trigonal Sn$_3$Ge$_4$C (P3m1, #156), -1.5% biaxial strain in the (10-10) plane by LDA → electronic density of states near the Fermi level (within about 0.2 eV) 0.088 states/eV per atom, strain energy 5.203 meV/atom, average in-plane normal stress (+ tensile, − compressive) -2.450 GPa
eta-Cu$_2$In (P6$_3$/mmc, #194) by r2SCAN → electronic density of states near the Fermi level (within about 0.2 eV) 0.200 states/eV per atom
alpha-SnO (P4/nmm), +1.6% uniaxial strain along [001] by LDA → electronic density of states near the Fermi level (within about 0.2 eV) 0.057 states/eV per atom, strain energy 0.382 meV/atom, uniaxial tensile stress (negative in compression) 0.691 GPa
tetragonal La$_2$AlGaSe$_6$ (P4/mmm, #123) by LDA → electronic density of states near the Fermi level (within about 0.2 eV) 0.259 states/eV per atom
monoclinic TiNbGe$_2$Si$_2$ (C2, #5) by revPBE → electronic density of states near the Fermi level (within about 0.2 eV) 0.278 states/eV per atom
tetragonal Ti$_2$CS$_2$ (I4/mmm, #139), -1% biaxial strain in the (001) plane by PBE+D3(BJ) (remark: doubtful) → electronic density of states near the Fermi level (within about 0.2 eV) 0.236 states/eV per atom
trigonal PbSi$_5$ (P3m1, #156) by LDA → electronic density of states near the Fermi level (within about 0.2 eV) 0.177 states/eV per atom, arithmetic mean of the Voigt and Reuss shear moduli 45.73 GPa, VRH Young's modulus 115.0 GPa, elastic tensor component C$_{11}$ 141.1 GPa, elastic tensor component C$_{12}$ 52.97 GPa, elastic tensor component C$_{13}$ 39.05 GPa
orthorhombic ZrNiGe$_2$ (Immm, #71) by PBEsol → electronic density of states near the Fermi level (within about 0.2 eV) 0.575 states/eV per atom, mean magnitude of the group velocity on the Fermi surface 4.122 10⁵ m/s